First-principles data

Q: What does a mean-field microkinetic model on RPBE//rev-vdW-DF2 (worse than guessing on published processes) give for thermal ALD of PtSi on Si-terminated PtSi(011) (axes b < a < c) from Pt(MeCp)(CH3)3, then Si3H8 (doses: 10 Pa for 2 s then 100 Pa for 10 s, with 5 s purges) (remark: this model missed its lab check; growth from the precursor alone may be false; the model has no sink for the precursor's carbon, so any that stays limits growth; saturation is unsure, as dense layers rebuild the surface; no growth of PtSi; that may be false, as this functional puts deposition too far uphill)?
A: The net Pt growth per cycle (100 °C) is 0.00 atoms/nm², the net Si growth per cycle (100 °C) is 0.00 atoms/nm², the net Pt growth per cycle (200 °C) is 0.00 atoms/nm², the net Si growth per cycle (200 °C) is 0.00 atoms/nm², the net Pt growth per cycle (300 °C) is 0.00 atoms/nm² and the net Si growth per cycle (300 °C) is 0.00 atoms/nm².